First-principles data

Crystal & Symmetry & Functional & Result \\
\hline
ThFeAsN & P4/nmm & r²SCAN & mean Th Bader volume 20.1 Å³; mean Fe Bader volume 13.4 Å³; mean As Bader volume 25.5 Å³; mean N Bader volume 13.5 Å³ \\
WTlKS$_4$ & P2$_1$/m & r2SCAN+rVV10 & mean K Bader volume 20.6 Å³; mean Tl Bader volume 31.2 Å³; mean W Bader volume 14.9 Å³; mean S Bader volume 32.2 Å³ \\
Mn$_2$AgTe$_4$ & Fd$\bar{3}$m & r2SCAN+rVV10 & mean Ag Bader volume 24.6 Å³; mean Mn Bader volume 12.8 Å³; mean Te Bader volume 35.2 Å³ \\
U$_3$Rb$_2$Se$_8$ & C2/m & r2SCAN+rVV10 & mean Rb Bader volume 29.2 Å³; mean U Bader volume 20.3 Å³; mean Se Bader volume 39.8 Å³ \\
Al$_7$Sr$_6$O$_{16}$ & I$\bar{4}$3d & r²SCAN & mean Sr Bader volume 20.7 Å³; mean Al Bader volume 3.6 Å³; mean O Bader volume 20.1 Å³ \\
AgRhBa$_5$ & P2$_1$/m & r²SCAN & mean Ba Bader volume 46.2 Å³; mean Rh Bader volume 44.0 Å³; mean Ag Bader volume 53.2 Å³ \\
Ba4Pd2O & I4/mmm & r²SCAN & mean Ba Bader volume 29.9 Å³; mean Pd Bader volume 44.5 Å³; mean O Bader volume 15.8 Å³ \\
Zn$_5$CuPt$_2$ & I4/mmm & r²SCAN & mean Pt Bader volume 19.1 Å³; mean Cu Bader volume 13.1 Å³; mean Zn Bader volume 11.8 Å³ \\